Simulation summary

Within r2SCAN+rVV10, the (110) surface of RuNi (P4/mmm) (10.9 Å film) (remark: doubtful: it includes the strain energy of another functional's geometry) is found to have a surface energy γ of 3.13 J/m2. Within DFT-PBEsol, the (10-10) surface of PtVSi (P63/mmc) (14.6 Å film) is found to have a surface energy γ of 1.88 J/m2. the PtPdGe2 (010) surface (Pmn21) (thickness t = 11.4 Å) was studied in DFT-PBEsol, where its surface energy γ equals 1.55 J/m2. the α-quartz SiO2 (0001) surface (P3221) (thickness t = 12.7 Å) was studied in SevenNet-l3i5 (machine-learned potential), where its surface energy γ equals 2.18 J/m2. As measured, SiO2 (quartz, P3121) has a mean surface energy of 0.78 J/m² (powder). Within DFT-PBEsol, the ZrTiN2 (110) surface (P4/mmm) (thickness t = 8.8 Å) is found to have a surface energy γ of 1.48 J/m2. Within DFT (r2SCAN), the WP (100) surface (I41md) (thickness t = 6.4 Å) (remark: doubtful: it includes the strain energy of another functional's geometry) is found to have a surface energy γ of 2.37 J/m2. The (110) surface of CaB6 (Pm-3m) (11.7 Å film) was studied in DFT-PBE, where its surface energy γ equals 2.95 J/m2. the WMoN2 (11-20) surface (P3m1) (thickness t = 8.7 Å) was studied in DFT (r2SCAN), where its surface energy γ equals 1.29 J/m2.